First-principles data

compound; space group; system; functional; remark; result
rearranged form of bare β-Si3N4(0001); -; one impact of a neutral 25 eV H atom, incident along the normal, on a line that passes 1.78 Å from N 0.8 Å below the top and 0.46 Å from Si 1.9 Å below the top, slab at 0 K, depths below the host's highest atom, negative above it; r2SCAN molecular dynamics; one trajectory, not a mean; "depth coordinate of the projectile at time 5.2 fs 1.43 Å; depth coordinate of the projectile at time 6.2 fs 1.46 Å; depth coordinate of the projectile at time 10.2 fs 1.20 Å; depth coordinate of the projectile at time 15.2 fs 0.39 Å; depth coordinate of the projectile at time 20 fs -0.81 Å; depth coordinate of the projectile at time 23.8 fs -1.83 Å"
clean wz-ZnO(10-10) surface; -; ordered monolayer of the carboxylic acid C3H6O2 (R-COOH → RCOO* + H*, R = ethyl, H* on a surface anion); r2SCAN+rVV10 on rev-vdW-DF2 geometries; this kind of calculation missed its lab check; most stable coverage by energy per molecule (among 2.98, 3.98 and 4.47) 2.98 molecules/nm²
wurtzite GaN; P63mc; B on Ga's site next to P on N's site, charge +1, spin 1/2, about Cs symmetry, nucleus: N with 1 B at 1.58 Å and 3 Ga at 2.00 to 2.09 Å, 2.87 Å from the atom with the most spin; r2SCAN on HSE06 geometries; "this charge is never the stable one; in a test radical the isotropic part was over 25% off the all-electron value"; "¹⁴N isotropic hyperfine coupling constant 11.3 MHz; axial part b of the ¹⁴N hyperfine interaction (A∥ = a_iso + 2b) 4.85 MHz"
a single Au adatom on monolayer 1T-PtSe2; -; -; PBEsol; the same calculation in r2SCAN+rVV10 missed its lab check on metal adatoms; atomic adsorption energy with respect to the isolated atom (negative means binding) -1.696 eV
zircon-type hafnium silicate; -; Mn_{Hf}, charge +1, spin 2, about Cs symmetry, nucleus: Mn with 6 O at 1.89 to 2.10 Å, part of the defect and with the most spin; r2SCAN on HSE06 geometries; "not checked against measurements; the ground state is unsure"; ⁵⁵Mn quadrupole coupling constant CQ -31.7 MHz
RuSi; Pm-3m; free-standing 0.87 nm diameter [111] nanowire, 24 atoms per repeat, as Ru12Si12, 300 K, current along the wire; PBEsol + non-self-consistent spin-orbit coupling on rescaled r2SCAN geometries; not checked against measurements; "ballistic conductance Gb 6.87 G₀; area-normalized ballistic conductance 0.907 ×10¹⁵ S/m²; (G_bal/A)/(G_bal/A)_bulk 2.09; σ/σ_bulk (same constant τ) 0.694"
wurtzite AlN; P63mc; Ca on Al's site next to Sc on Al's site, charge 0, spin 1/2, about C1 symmetry, nucleus: Ca with 4 N at 2.18 to 2.23 Å, part of the defect, 2.23 Å from the atom with the most spin; PBEsol on HSE06 geometries; the isotropic part lacks core polarization; "isotropic hyperfine coupling constant a_iso of ⁴³Ca 6.78 MHz; anisotropic ⁴³Ca hyperfine constant b (A∥ = a + 2b) -8.48 MHz"
bare (100) face of MgO; -; Si atom (bonded to 2 H and 2 N, and to O of the surface) of intact adsorbed SiH2(NEt2)2, surface coverage 0.57 nm⁻²; r2SCAN ΔSCF on r2SCAN+rVV10 geometries; its lab check passed, but had no case like this; Si 2p3/2 core-level binding energy (CLBE, from the surface's pre-adsorption vacuum level, aligned to one measured peak) 105.31 eV